crystal	symmetry	case	functional	result	observed
wolframite-type zinc molybdate	-	-	LC-ωPBE	calculated lowest direct band-gap energy E_dir 9.229 eV	band gap = 3.22 eV (wolframite)
triclinic B2S6SiSr	P1, triclinic	-	HSE06	calculated lowest direct band-gap energy E_dir 3.830 eV; hole effective mass (harmonic mean over directions) 1.557 mₑ	-
tetragonal Ag2KSbSe4	I-42m, tetragonal	-1% (100) biaxial strain	HISS	calculated lowest direct band-gap energy E_dir 2.169 eV; strain-induced change in total energy 0.473 meV/atom; mean in-plane stress (negative in compression) -0.259 GPa	-
orthorhombic AsIn5P4	Imm2, orthorhombic	-	LDA	calculated lowest direct band-gap energy E_dir 0.372 eV	-